First-principles data

formula & system & method & remark & stable charge state at the VBM of 4H-SiC [e] & stable charge state for E_F at the 4H-SiC conduction band minimum [e] \\
\hline
O vacancy with added Cl near the interface of nitrided SiO2 on the polar faces of 4H-SiC & 0.9 Å past interface 1 into nitrided amorphous SiO2 on the 4H-SiC(0001) Si face & HSE & one site in one model; shallow levels aren't counted & 1 & -1 \\